First-principles data

| crystal | symmetry | case | method | remark | result | experiment |
|---|---|---|---|---|---|---|
| TiCoSi | P-62m | (10-10) surface, 20.9 Å film | GGA-PBE | - | DOS near EF (about ±0.2 eV) 0.878 states/eV per atom | - |
| β-NaFeO2-type lithium indium diselenide | - | (010)-oriented surface, t_film = 12.6 Å | HSE06@PBE | - | calculated Eg (direct) 2.722 eV | bulk LiInSe2 (Pna21): band gap 2.86 eV |
| Ag4Cu4Zn3Cd | Pmm2 | - | PET-OMAD-S (machine-learned potential) | - | highest Γ-point phonon frequency of the simulation cell 323.8 1/cm | - |
| V₂Ti₃Si₃ | P6₃/mcm | - | r²SCAN | doubtful: the average over energy may be far from the value at the Fermi level itself, and can even change the other way | DOS near EF (about ±0.4 eV) 0.621 states/eV per atom | - |
| δ-titanium nitride | - | (110)-oriented surface, t_film = 9.0 Å | WC | - | DOS near EF (about ±0.2 eV) 0.397 states/eV per atom | - |
| Ni₂Co₃Si₁₀ | C2/m | Al(Si) (site 5 of 5), 1 out of 30 | GGA-PBE | - | DOS near EF (about ±0.4 eV) 0.229 states/eV per atom | - |
| MoTiN₂ | P3̄m1 | (101̄0)-oriented surface, t_film = 9.8 Å | AM05 | - | DOS near EF (about ±0.2 eV) 0.446 states/eV per atom | - |
| BiAgO₂ | C2/m | (010)-oriented surface, t_film = 3.5 Å | HSE | - | calculated VBM–CBM gap 3.06 eV | - |
| ScNb | P-6m2 | (11-20) surface, 4.6 Å film | GGA-PBE | - | surface energy σ 1.42 J/m^2 | - |
| CuO | P42/mmc | N substituting for O, 12.5% N | GGA-PBE | - | DOS near EF (about ±0.4 eV) 0.521 states/eV per atom | - |
| WTiSe2Te2 | P-6m2 | - | DFT-LDA | - | DOS near EF (about ±0.4 eV) 0.497 states/eV per atom | - |
| smithsonite (ZnCO3) | R-3c | neutral C interstitial, 40-atom cell, from the pure elements | GGA-PBEsol | - | E_form 4.85 eV | - |
| MoIrCuAl6 | I4mm | (100) surface, 6.0 Å film | GGA-PBE | - | workfunction 4.33 eV | - |
| wurtzite gallium nitride | P6₃mc | (101̄0)-oriented surface, t_film = 8.4 Å | PBE0@PBE | - | E_vac − E_VBM 6.89 eV | GaN (P63mc): ionisation energy 7.5 eV (p-type; sum of electron affinity and band gap) |
| lead sulfide | - | two-dimensional structure | WC | - | E_vac − E_VBM 4.28 eV | - |
| WO3 | Cmmm | under +0.75% of biaxial strain in the (110) plane | GGA-PBEsol | - | a-axis lattice constant 5.362 angstrom; b 5.416 angstrom; cell parameter along the c axis 3.830 angstrom | - |
| Si₃Ge₂Sn | Cm | - | RPBE | doubtful: it includes the strain energy of another functional's geometry | ΔEf 0.12 eV per atom | - |
| HZO | P4̄m2 | neutral V(Hf), 48-atom supercell at +2.4% (001) epitaxial strain | GGA-PBE | - | net magnetic moment of the simulation cell (spin only) 4 Bohr magnetons; largest single-site spin moment (m_max) 0.677 Bohr magnetons | - |
| PtHfSi | Pnma | (001)-oriented surface, t_film = 11.2 Å | MACE-MPA-0 (machine-learned potential) | - | surface energy σ 2.08 J/m^2 | - |
| gamma-gallium selenide | R3m | two-dimensional structure, 2 ML | revPBE+D3(BJ) | - | E_vac − E_CBM 3.81 eV | GaSe (phase not stated): electron affinity 3.35 eV |
| tin diselenide | - | neutral Sn(Se) in a sheet, +1.5% in-plane biaxial strain, 36-atom supercell | GGA-PBEsol | doubtful | E_vac − E_CBM 5.10 eV | - |
| Mo₂Se₃Te | - | two-dimensional structure | GGA-PBEsol | doubtful | E_vac − E_CBM 3.60 eV | - |
| BaCuP | P63/mmc | (11-20) surface, 6.3 Å film | PW91 | doubtful: it includes the strain energy of another functional's geometry | surface energy σ 0.82 J/m^2 | - |
| BiSb₃Se₃Te₃ | Cm | neutral V(Sb) (site 3 of 3), supercell size: 30 atoms, reference: pure elements | DFT-LDA | doubtful: it includes the strain energy of another functional's geometry | E_form 2.66 eV | - |
| Ge2STe | Cm | (010) surface, 4.0 Å film | PBE0@PBE | - | E_vac − E_VBM 5.49 eV | - |
| RhLi₄H₄ | I4/m | Ir(Rh), 1 out of 4 | GGA-PBE | - | DOS near EF (about ±0.4 eV) 0.136 states/eV per atom | - |
| Mo2N | P63/mmc | (10-10) surface, 7.5 Å film | GGA-PBE | - | workfunction 4.73 eV | Mo2N (phase not stated): work function 5.33 eV |
| PtNi3 | C2/m | (100) surface, 12.7 Å film | GGA-PBEsol | - | workfunction 5.28 eV | - |
| Au₂La | P6/mmm | (101̄1)-oriented surface, t_film = 10.8 Å | r²SCAN | - | surface energy σ 0.80 J/m^2 | - |
| iridium diselenide | C2/m | - | DFT-LDA | doubtful: it includes the strain energy of another functional's geometry | ΔEf -0.35 eV per atom | - |
| Al₂AsP | P3m1 | - | MACE-MPA-0 (machine-learned potential) | - | ΔEf -0.55 eV per atom | - |
| Sn₂ZrHfO₈ | P1̄ | - | rSCAN | - | electron effective mass m* 0.43 m₀ | - |